Computed values

AlBr$_4$Cu (P$\bar{4}$2c, #112); derived from HSE06, and from the study of self-trapping (r2SCAN+rVV10, with the carrier's self-interaction removed); calculated E$_g$ − STH level depth 3.77 eV
Sn5Se6 (C2/m); r2SCAN+rVV10; B$_0$ 45 GPa
Al$_{12}$V (P6$_3$/m, #176); r2SCAN; shear modulus of elasticity 32 GPa; elastic modulus 86 GPa
Sr3Pd3AlH12 (R-3m); r2SCAN; B$_0$ 77 GPa
ordered CsTa0.5Nb0.5N2 (#82); HSE06; calculated smallest direct band-gap energy E$_g$,dir 2.96 eV; calculated E$_g$^SOC 2.87 eV
Al$_5$CuTe$_8$ (Pm, #6), no spin; r2SCAN+rVV10; density ρ 4.77 g/cm³; energy of cohesion 3.53 eV/atom
BiS$_3$V (Pnma, #62); r2SCAN+rVV10; shear modulus of elasticity 32 GPa; elastic modulus 79 GPa
ordered In$_{0.75}$Al$_{1.25}$O$_3$ (Ia$\bar{3}$d, #230); HSE06; calculated bandgap energy 4.2 eV
GaO$_3$Sc (R3c, #161); r2SCAN; shear modulus of elasticity 83 GPa; elastic modulus 219 GPa
LiHfRh4Ga2 (P4/mmm); r2SCAN; E$_f$ -0.8 eV/atom
Cu$_6$GaGe (P4/mmm, #123); r2SCAN; density ρ 8.87 g/cm³; energy relative to competing phases 28 meV atom⁻¹; energy of cohesion 3.79 eV/atom; density of states at the Fermi level 0.30 per eV per atom
Li2CuCl4 (Imma); r2SCAN+rVV10; E$_f$ -1.5 eV/atom